Simulation summary

- a free-standing (011) film of 8 cation layers cut from monoclinic (P21/c) Hf0.5Zr0.5O2, Hf and Zr in alternate planes, with 1 NH3 taken up on each face per 38 Å² cell: r2SCAN on r2SCAN+rVV10 geometries (remark: not checked against measurements; sensitive to the arrangement of H) magnitude of the vacuum-level offset between the two faces 0.03 eV
- unsupported ultrathin film of alpha-phase Ga₂O₃ (corundum, R3̄c) consisting of 10 cation layers parallel to (101̄0), indexed in a 5.0 × 5.0 × 13.4 Å basis, double-sided H₂O adsorption, 3 per side per 67 Å² cell: r2SCAN on r2SCAN+rVV10 geometries (remark: not checked against measurements; sensitive to the arrangement of H) magnitude of the vacuum-level offset between the two faces 0.00 eV
- a free-standing (101) film of 6 cation layers cut from tetragonal (P42/nmc) ZrO2, indexed on a 3.6 × 3.6 × 5.2 Å cell, with 2 H2O taken up on each face per 45 Å² cell: r2SCAN+rVV10 (remark: not checked against measurements; sensitive to the arrangement of H) magnitude of the vacuum-level offset between the two faces 0.00 eV, ionization energy shift with respect to the bare film (referenced to the bulk band edge, average of both faces) -0.59 eV
- a free-standing (101) film of 6 cation layers cut from rutile (P42/mnm) GeO2, 2×1 cell, with 2 HF taken up on each face per 46 Å² cell: PBEsol on r2SCAN+rVV10 geometries (remark: not checked against measurements; sensitive to the arrangement of H) magnitude of the vacuum-level offset between the two faces 0.00 eV